DFT (r2SCAN) gives orthorhombic La2Rh3Ge5 (Ibam) a net moment of 0.00 μB/atom.